DFT results

Compound	Space group	Theory	Remark	ΔE_mix vs. P6322 CoTa3S6 and P6322 CoNb3S6 [meV/atom]
Co2TaNb5S12	P321	DFT-PBE	doubtful: it includes the strain energy of another functional's geometry	1.165